DFT results

Nb₂RuTa (F4̄3m, cubic) | r²SCAN | λep: 0.298 | conduction-electron mean free path at 300 K: 10.65 nm
Mg6HfO8 (Fm-3m) | TASK | theoretical minimum direct band gap: 7.116 eV
ordered Sn₀.₂₅Si₀.₇₅Pb (Amm2, orthorhombic) | r²SCAN | E_f: 0.34 eV/atom
Al₆AsN₅ (P31m, trigonal) | rMS-RPBEl | me*: 0.27 m_e
PdY (Cmcm, orthorhombic) | PET-MAD-S 1.6 (machine-learned potential) | atomic volume: 22.4 Å³/atom
N₄Nb₂RuTa (Pmm2, orthorhombic) | r²SCAN | D(E) averaged from about 0.2 eV below to about 0.2 eV above EF: 0.284 states/eV per atom
B19 AuCd (Pmma, orthorhombic) | HSE12 | D(E) averaged from about 0.4 eV below to about 0.4 eV above EF: 0.243 states/eV per atom | highest Γ-point phonon frequency of the simulation cell: 145.4 cm⁻¹
HfS₇SeSn₃ (P3m1, trigonal) | rVV10 | me*: 0.49 m_e